Q: What does r2SCAN give for interstitial O in amorphous In-Ga-Zn oxide (In:Ga:Zn = 2:1:3) (remark: a learned potential made the glass; not checked against measurements; it may sooner change its charge at most sites; a lower hop is often missed)?
A: The standard deviation over sites of the lowest single-hop barrier (charge 0, the O-O bond passes to another pair of O) is 0.17 eV.

Task: estimate the HISS result for O_i in a-In-Ga-Zn-O (In:Ga:Zn = 1:3:2) (remark: a learned potential made the glass; not checked against measurements; it may sooner change its charge at some sites; a lower hop is often missed).
Answer: standard deviation over sites of the lowest single-hop barrier (charge -2, the spare oxide ion moves on) 0.47 eV

Task: estimate the r2SCAN result for interstitial O in amorphous In-Ga oxide (In:Ga = 1:2) (remark: a learned potential made the glass; not checked against measurements; it may sooner change its charge at most sites; a lower hop is often missed).
Answer: standard deviation over sites of the lowest single-hop barrier (charge 0, the O-O bond passes to another pair of O) 0.21 eV

Q: What does HSE06 (relaxed in HSE06) give for H interstitial in amorphous In-Si-O (In:Si = 5:1) (remark: a learned potential made the glass; not checked against measurements; only 6 of 18 sites gave a value; in r2SCAN it would probably ionise first at some sites; a larger cell would probably lower r2SCAN's barrier at some sites)?
A: The σ_sites of the minimum single-hop barrier for H moving from a metal to a hydroxyl, q = -1 is 0.41 eV.

Q: What does HISS give for interstitial O in amorphous In-Ga-Zn oxide (In:Ga:Zn = 3:1:1) (remark: a learned potential made the glass; not checked against measurements; it may sooner change its charge at most sites; a lower hop is often missed)?
A: The standard deviation over sites of the lowest single-hop barrier (charge -2, the spare oxide ion moves on) is 0.44 eV and the standard deviation over sites of the lowest single-hop barrier (charge 0, the O-O bond passes to another pair of O) is 0.28 eV.

Q: What does DD-PBE0 give for H_O (one H on an O site) in amorphous Ga-Sn-Zn oxide with Ga:Sn:Zn = 1:2:4 (remark: a learned potential made the glass; not checked against measurements)?
A: The σ_sites of the minimum single-hop barrier for H moving from a metal to a hydroxyl, q = +1 is 0.69 eV and the σ(E_a,min) over sites for a single metal-to-metal H hop, q = +1 is 0.84 eV.

Q: What does DD-PBE0 give for Cl_i in a-In-Ga-Zn-O (In:Ga:Zn = 4:2:3) (remark: a learned potential made the glass; not checked against measurements; a lower hop is often missed; one hop doesn't show how mobile it is)?
A: The SD of the lowest hop barrier over sites, Cl hopping at charge -1 is 0.31 eV.

Task: estimate the HSE06 (relaxed in HSE06) result for oxygen interstitial in low-density a-InGaZnO4 with a density of 5.24 g cm⁻³ (remark: a learned potential made the glass; not checked against measurements; it may sooner change its charge at some sites; a lower hop is often missed; the sites that gave a value needn't be typical).
Answer: standard deviation over sites of the lowest single-hop barrier (charge -2, the spare oxide ion moves on) 0.41 eV

Task: estimate the HISS result for V_O in amorphous In-Ga-Mg-O (In:Ga:Mg = 1:1:1 at. ratio) (remark: a learned potential made the glass; not checked against measurements; in r2SCAN it would probably ionise first at most sites; a larger cell would probably lower r2SCAN's barrier at most sites).
Answer: standard deviation among sites of the lowest single-hop migration barrier of the vacancy, charge state 0 0.48 eV

Q: What does DD-PBE0 give for a single F-for-O substitution in an amorphous oxide with cation composition In:Ga:Zn = 3:1:2 (remark: a learned potential made the glass; not checked against measurements; a lower hop is often missed; one hop doesn't show how mobile it is; the sites that gave a value needn't be typical)?
A: The SD of the lowest hop barrier over sites, F hopping at charge +1 is 0.53 eV.

Task: estimate the r2SCAN result for a single Cl-for-O substitution in an amorphous oxide with cation composition In:Ga:Zn = 5:1:6 (remark: a learned potential made the glass; not checked against measurements; a lower hop is often missed; one hop doesn't show how mobile it is; the sites that gave a value needn't be typical).
Answer: SD of the lowest hop barrier over sites, Cl hopping at charge +1 0.80 eV

Task: estimate the DD-PBE0 result for O vacancy in amorphous In–Sn–O with a cation ratio In:Sn of 5:1 (remark: a learned potential made the glass; not checked against measurements).
Answer: standard deviation among sites of the lowest single-hop migration barrier of the vacancy, charge state +2 0.41 eV

Q: What does HSE06 (relaxed in HSE06) give for interstitial H in amorphous In-Sn-Zn oxide (In:Sn:Zn = 4:1:1) (remark: a learned potential made the glass; not checked against measurements)?
A: The σ(E_m,min) over sites, proton hop to another O, q = +1 is 0.22 eV.